Simulation summary

- MgNiAg$_4$Si$_2$S$_8$ in Amm2, #38: PET-OMat-S (machine-learned potential) average volume per atom 21.1 Å3/atom
- CoAuCuBi$_3$ in P$\bar{3}$m1, #164, under 6 GPa: GGA-PBEsol average volume per atom 20.1 Å3/atom